| crystal | symmetry | method | result |
|---|---|---|---|
| ordered Ti3In0.25Ga0.75 | Pmmm, no. 47 | r2SCAN | distance between nearest titanium atoms 2.50 Å; distance between the nearest titanium and gallium atoms 2.79 Å; distance between the nearest titanium and indium atoms 2.87 Å |
| Ni7AsP2 | I4/mmm | r2SCAN | distance between the nearest nickel and phosphorus atoms 2.21 Å; distance between the nearest nickel and arsenic atoms 2.52 Å; distance between nearest nickel atoms 2.52 Å |
| LaPuPd2As2O2 | P4mm, no. 99 | r2SCAN | distance between the nearest plutonium and oxygen atoms 2.37 Å; distance between the nearest lanthanum and oxygen atoms 2.39 Å; distance between the nearest palladium and arsenic atoms 2.49 Å |
| Lu2Sc2Si2C | I4/mmm, no. 139 | r2SCAN | distance between the nearest scandium and carbon atoms 2.17 Å; distance between the nearest lutetium and carbon atoms 2.42 Å; distance between the nearest lutetium and silicon atoms 2.90 Å |
| C18H20MnN4O8 | P-1 | r2SCAN+rVV10 | distance between the nearest hydrogen and oxygen atoms 0.98 Å; distance between the nearest hydrogen and carbon atoms 1.08 Å; distance between the nearest carbon and oxygen atoms 1.20 Å; distance between the nearest nitrogen and carbon atoms 1.20 Å; distance between nearest carbon atoms 1.38 Å; distance between the nearest manganese and oxygen atoms 2.13 Å |
| TlPbCeCl6 | P-31c | r2SCAN+U | distance between the nearest cerium and chlorine atoms 2.78 Å; distance between the nearest lead and chlorine atoms 2.90 Å; distance between the nearest thallium and chlorine atoms 3.23 Å |
| Y2Ni2Zn3 | C2/m, no. 12 | r2SCAN | distance between the nearest nickel and zinc atoms 2.45 Å; distance between the nearest yttrium and nickel atoms 2.73 Å |
| Cs2OsBr2F4 | Fmmm, no. 69 | r2SCAN+rVV10 | distance between the nearest osmium and fluorine atoms 1.91 Å; distance between the nearest osmium and bromine atoms 2.49 Å; distance between the nearest cesium and fluorine atoms 3.27 Å |